With PBE+D3(BJ), we obtain for monoclinic Mo<sub>2</sub>S<sub>3</sub>Se (space group No. 11) (remark: doubtful) an electron effective mass m* of 0.84 m₀. With DFT (PBEsol), we obtain for hexagonal MoVS<sub>4</sub> (space group No. 187) (uniaxially strained by +2% along [1-100], zero transverse strain) a net spin moment of 0.12 μB/atom.